[DFT-r2SCAN] KLaZr2O6 (space group C2/m): mean distance from Zr to its 5 nearest neighbours = 2.057 Å